Computed values

| Crystal | Space group | Method | Bulk elastic modulus [GPa] |
|---|---|---|---|
| LiPdIn<sub>2</sub> | Fm-3m, #225 | DFT-r2SCAN | 80 |
| GeSi<sub>2</sub>O<sub>6</sub> | C2/c, #15 | DFT-r2SCAN | 25 |
| Rb<sub>2</sub>ZrAs<sub>2</sub> | Ibam, #72 | DFT-r2SCAN | 22 |
| Hf<sub>4</sub>NiGe<sub>4</sub> | C2/m, #12 | DFT-PBEsol | 153 |
| Y<sub>2</sub>Sc<sub>2</sub>O | P4/mmm, #123 | r2SCAN+rVV10 | 71 |
| InGeSb | P-3m1, #164 | r2SCAN+rVV10 | 48 |
| BiSb7Te12 | C2/m | r2SCAN+rVV10 | 31 |
| Zr3Co8Cu | R3m | DFT-r2SCAN | 164 |
| Y<sub>3</sub>Te<sub>4</sub> | I4/mmm, #139 | DFT-r2SCAN | 52 |
| CaYMg6 | P4/mmm | DFT-r2SCAN | 37 |
| Ba<sub>3</sub>Fe<sub>2</sub>O<sub>6</sub> | P2<sub>1</sub>/c, #14 | DFT-r2SCAN | 40 |
| La<sub>2</sub>I<sub>2</sub>Br | R-3m, #166 | r2SCAN+rVV10 | 23 |
| Sn<sub>7</sub>TeI<sub>12</sub> | R-3, #148 | r2SCAN+rVV10 | 16 |
| Zr2Sb2H | P-4m2 | r2SCAN+rVV10 | 85 |
| Ca2MnGaO5 | Ima2 | DFT-r2SCAN | 140 |
| KIn<sub>2</sub>Ga<sub>2</sub> | I4/mmm, #139 | r2SCAN+rVV10 | 41 |